DFT results

We ran r2SCAN meta-GGA on polar o-ZrO$_2$ with 6.25% of the cations replaced by Gd and 1.56% of the O sites left vacant as compensation ((111) film, in-plane biaxial strain -2%, a single quasi-random Zr$_{30}$Gd$_2$O$_{63}$ configuration, best (lowest) unconstrained path found for reversing P in 32 f.u.) (remark: not checked against measurements; the polar phase is strongly distorted) and found that its ferroelectric switching energy barrier is 16.8 meV per formula unit.
We ran r2SCAN meta-GGA on wurtzite ZnO with Na on 16.7% of the cation sites and Al on 16.7% of the cation sites (stress-free, one quasi-random Zn32Na8Al8O48 cell, lowest unconstrained path found for polarization reversal in 48 formula units) (remark: not checked against measurements) and found that its ferroelectric switching energy barrier is 41.4 meV per formula unit.
We ran r2SCAN meta-GGA on polar orthorhombic (Pca21) Hf0.5Zr0.5O2 with Ga on 6.25% of the cation sites and compensating vacancies on 1.56% of the O sites ((001) film at -2% biaxial strain, one quasi-random Hf15Zr15Ga2O63 cell, uniform polarization reversal with oxygen crossing the cation planes, through Pbcm) (remark: not checked against measurements) and found that its ferroelectric switching energy barrier is 132.9 meV per formula unit, its end-point energy difference of the switching path (final minus initial) at fixed dopant arrangement is 9.1 meV per formula unit and its ½ΔP on switching, c-axis component is 70.4 μC cm⁻².
When polar orthorhombic HfO$_2$ with Ti substituting for 9.38% of the cations (zero external stress, one special quasi-random Hf$_{29}$Ti$_3$O$_{64}$ cell, domain-wall-free switching with interchange of the spacer and polar layers) is calculated with r2SCAN meta-GGA (remark: not checked against measurements), the ferroelectric switching energy barrier is 33.1 meV per formula unit, the end-point energy difference of the switching path (final minus initial) at fixed dopant arrangement is 0.1 meV per formula unit and the ½ΔP on switching, c-axis component is 48.2 μC cm⁻².
We ran HSE06 on r2SCAN+rVV10 geometries on wurtzite GaN with La on 8.33% of the cation sites (stress-free, one quasi-random Ga44La4N48 cell, lowest unconstrained path found for polarization reversal in 48 formula units) (remark: not checked against measurements) and found that its ferroelectric switching energy barrier is 79.6 meV per formula unit.
When wurtzite AlN co-doped with Ca (25% of cation sites) and Si (25% of cation sites) (stress-free, single Al$_{24}$Ca$_{12}$Si$_{12}$N$_{48}$ special quasirandom structure, collective polarization reversal through the hexagonal-BN-like intermediate) is calculated with r2SCAN+rVV10 (remark: not checked against measurements), the ferroelectric switching energy barrier is 320.8 meV per formula unit, the end-point energy difference of the switching path (final minus initial) at fixed dopant arrangement is 10.8 meV per formula unit and the ½ΔP on switching, c-axis component is 120.2 μC cm⁻².
When w-Al$_{0.75}$Sc$_{0.25}$N:Y with Y at 16.7% of cation sites ((0001)-oriented film at 0% epitaxial strain, biaxial, one Al$_{28}$Sc$_{12}$Y$_8$N$_{48}$ special quasirandom structure, uniform switching through the hexagonal layered (h-BN-type) phase) is calculated with HSE06 on r2SCAN+rVV10 geometries (remark: not checked against measurements), the ferroelectric switching energy barrier is 232.6 meV per formula unit.
When polar orthorhombic (Pca21) ZrO2 with Ce on 6.25% of the cation sites, with the dopants filling adjacent cation planes in turn, normal to the polar phase's b axis (stress-free, Zr30Ce2O64 cell, uniform polarization reversal with the polar and spacer layers swapping roles) is calculated with DFT (PBEsol) (remark: not checked against measurements), the ferroelectric switching energy barrier is 32.3 meV per formula unit, the end-point energy difference of the switching path (final minus initial) at fixed dopant arrangement is -0.2 meV per formula unit and the ½ΔP on switching, c-axis component is 51.7 μC cm⁻².
When polar o-ZrO$_2$ with 6.25% of the cations replaced by Y and 1.56% of the O sites left vacant as compensation ((001) film, -2% biaxial strain, Zr$_{30}$Y$_2$O$_{63}$ SQS cell, homogeneous polarization switching via the tetragonal phase) is calculated with DFT-LDA (remark: not checked against measurements), the ferroelectric switching energy barrier is 23.8 meV per formula unit, the end-point energy difference of the switching path (final minus initial) at fixed dopant arrangement is 14.9 meV per formula unit and the ½ΔP on switching, c-axis component is 54.1 μC cm⁻².
When polar Pca2₁ Hf$_{0.5}$Zr$_{0.5}$O$_2$ with cation-site fractions of 3.12% Gd and 3.12% Ta (σ = 0, Hf$_{15}$Zr$_{15}$GdTaO$_{64}$ SQS (one configuration), lowest path found for P reversal of 32 f.u., no constraint on the path) is calculated with DFT (PBEsol) (remark: not checked against measurements), the ferroelectric switching energy barrier is 48.6 meV per formula unit.
When polar o-Hf$_{0.5}$Zr$_{0.5}$O$_2$ with 12.5% of the cations replaced by Lu and 3.12% of the O sites left vacant as compensation (stress-free, single Hf$_{14}$Zr$_{14}$Lu$_4$O$_{62}$ special quasirandom structure, collective polarization reversal through the nonpolar tetragonal intermediate) is calculated with HSE06 on r2SCAN+rVV10 geometries (remark: not checked against measurements), the ferroelectric switching energy barrier is 27.6 meV per formula unit.
When wurtzite ZnO with Mg on 4.17% of the cation sites (stress-free, one quasi-random Zn46Mg2O48 cell, uniform polarization reversal through the layered hexagonal structure) is calculated with r2SCAN+rVV10 (remark: not checked against measurements), the ferroelectric switching energy barrier is 99.9 meV per formula unit and the end-point energy difference of the switching path (final minus initial) at fixed dopant arrangement is 0.0 meV per formula unit.